At the PBE level, GeBi₂Te₄ (I4̄m2, no. 119) shows a lattice constant a of 6.241 Å, a lattice constant c of 12.29 Å, a density of 6.944 g/cm³ and a mean distance to the nearest neighbour of 3.062 Å. When GeBi2Te4 (trigonal, R-3m) is measured, the density is 7.512 g/cm³ (X-ray density).

At the LDA level, VSeTe (P3m1, no. 156) shows a net moment of 0.22 μB/atom.

At the GFN1-xTB (tight binding) level, W₃MoS₈ (tungsten molybdenum sulfide) (P6̄m2, no. 187) (uniaxially strained by +2.4% along [0001], zero transverse strain) shows an energy relative to the unstrained cell of 2.249 meV/atom and a uniaxial stress, positive in tension of 1.610 GPa.

At the LDA level, Pb₂SnTiO₆ (lead tin titanium oxide) (Pmm2, no. 25) (remark: doubtful: it includes the strain energy of another functional's geometry) shows an energy of formation of -2.10 eV/atom.

According to LDA, YSi2 (P6/mmm) (on the lattice of YGa2) has a computed band gap of 0.00 eV. As measured, unstrained YSi2 (phase not stated) has a band gap of 0 eV (metallic, no gap).

According to WC, the Co-Fe compound Co₃Fe (Pm3̄m, no. 221) has a computed band gap of 0.00 eV.

At the MACE-MPA-0 (machine-learned potential) level, pyrochlore Lu₂Ge₂O₇ shows an energy of formation of -2.82 eV/atom.

At the PET-MAD-S 1.6 (machine-learned potential) level, GaB₆As₅Sb₂ (R3m, no. 160) shows an energy of formation of 0.07 eV/atom.

According to MACE-MPA-0 (machine-learned potential), AlIn3SbN3 (R3m) has an energy of formation of 0.02 eV/atom.

At the PBEsol level, TaInB₄ (tantalum indium boride) (Pmmm, no. 47) shows a computed band gap of 0.00 eV.

According to PBEsol, Ba₂LaCu₃O₇ (barium lanthanum copper oxide) (Pmmm, no. 47) has a lattice constant a of 3.857 Å, a lattice constant b of 3.907 Å, a lattice constant c of 11.63 Å, a density of 6.787 g/cm³, a mean distance to the nearest neighbour of 2.095 Å and a shortest distance from O to its first shell of neighbours of 1.852 Å. Experimentally, it has a = 3.923, c = 11.782 Å (La-123 structure, X-ray diffraction, on the paper's own axes).

At the r²SCAN level, PtPdNi₂Ge₄ (platinum palladium nickel germanide) (Pm, no. 6) ((001) biaxial strain, ε = -1%) shows a longest distance from Pt to its first shell of neighbours of 2.942 Å and a strain normal to the (001) plane of 1.089 %.

According to PBE, the Zr-Mn-Sn compound ZrMnSn₂ (Pmm2, no. 25) (ferromagnetic order) has a net moment of 0.69 μB/atom.

According to PBEsol, Ba3Si6N2O12 (P-3) (-1% uniaxial strain along [1-100]) has a hole mass (harmonic mean over directions) of 1.833 m_e, an energy relative to the unstrained cell of 0.616 meV/atom and a uniaxial stress, positive in tension of -1.282 GPa.

At the PBE level, InGaAl2P4 (P-4m2) shows a density of 3.399 g/cm³, a mean distance to the nearest neighbour of 2.411 Å, a lattice constant a of 3.967 Å, a lattice constant c of 11.25 Å and a mean distance from the P site to its 4 nearest neighbours of 2.433 Å.

At the HSE06 level, CdS (cadmium sulfide) (P6₃/mmc, no. 194) shows a computed band gap of 1.72 eV. In the lab, CdS (wurtzite, P63mc) shows a band gap of 2.5 eV.

According to rev-vdW-DF2, WMoSeSTe₂ (P3m1, no. 156) (uniaxial strain ε = -0.8% along [112̄0]) has a hole mass (harmonic mean over directions) of 1.114 m_e, an energy relative to the unstrained cell of 0.767 meV/atom and a uniaxial stress, positive in tension of -1.319 GPa.

According to rigid-ion Morse (force field), MgZn₃O₄ (magnesium zinc oxide) (P4̄3m, no. 215) (uniaxial strain ε = -3% along [001]) has a volume of 11.7 Å³/atom.

At the PBE level, the Pt-Ni-Cd compound Pt₂NiCd (C2/m, no. 12) ((010) biaxial strain, ε = +1%) shows a density of states within about 0.2 eV of the Fermi level of 1.090 states/eV per atom, a mean Fermi velocity of 3.032 10⁵ m/s, an energy relative to the unstrained cell of 2.764 meV/atom and a mean in-plane stress, positive in tension of 2.843 GPa.

According to LDA, MoVS₄ (molybdenum vanadium sulfide) (P6̄m2, no. 187) has a density of states within about 0.2 eV of the Fermi level of 0.520 states/eV per atom and a largest spin moment on one atom of 0.010 μB.

According to PBE, Ni2Ge (P63/mmc) (at 15 GPa) has a density of states within about 0.2 eV of the Fermi level of 0.574 states/eV per atom.

According to LDA, a sheet of HfTaSe₄ (hafnium tantalum selenide) (biaxially strained in plane by +2%) has a work function of 5.18 eV.

According to r²SCAN, Cu₂In₂SeS₃ (C2, no. 5) has a volume of 22.0 Å³/atom.

At the r²SCAN level, BaCoS₂ (barium cobalt sulfide) (P4/nmm, no. 129) shows a net moment of 0.42 μB/atom.